Calculated properties

1. HfZrO4 (P4/nmm): DFT (r2SCAN) conduction-band effective mass 0.98 m₀
2. Ba2Pb4TiO8 (I4/mmm): LAK conduction-band effective mass 0.49 m₀
3. Sc3Y2Ga2N7 (R3m), constrained to the Sc3In2Ga2N7 lattice: DFT-PBEsol (remark: doubtful: the gap is so narrow that the bands may be inverted) conduction-band effective mass 0.31 m₀
4. SnHgZn2S4 (I-42m), (001) biaxial strain, ε = -2%: DFT-PBEsol (remark: doubtful) conduction-band effective mass 0.35 m₀
5. Cd6S2SeTe3 (Cm), +2% biaxial strain in the (001) plane, other dimensions held: AM05 conduction-band effective mass 0.06 m₀
6. MgHgZnTe3 (Imm2): HLE17 conduction-band effective mass 0.13 m₀
7. Tl2SeCl4Br2 (I4/mmm): SCAN conduction-band effective mass 0.57 m₀
8. Cd2Nb2O7 (C2/m): DFT-PBEsol (remark: doubtful) conduction-band effective mass 1.33 m₀